Simulation summary

an extra Cl atom in amorphous MoN, mean over cells, without zero-point energy
functional: RPBE on rescaled r²SCAN geometries
remark: not checked against measurements; a site's energy may be too low, if the glass itself settled; a most stable site has a host atom moved to another place, and a lower one may have been missed; the glass itself settled at a site, which makes this unsure; a learned potential made the glass
energy of solution per solute atom at the most favorable site with respect to gas-phase Cl₂: -0.11 eV